CH3CHC_ads → CH2CHC_ads + H_ads on aluminum-terminated theta-phase CuAl2(001) was studied in harmonic transition-state theory on optB88-vdW//rev-vdW-DF2 (remark: the same calculation in rev-vdW-DF2 missed its lab check on barriers), where its log10 of the rate constant of the forward reaction in s⁻¹ at 200 °C equals 3.8, its log10 of the rate constant of the forward reaction in s⁻¹ at 300 °C equals 5.3, its log10 of the rate constant of the forward reaction in s⁻¹ at 400 °C equals 6.4 and its log10 kb (s⁻¹ per site, unit coverages) at 300 °C equals 5.7.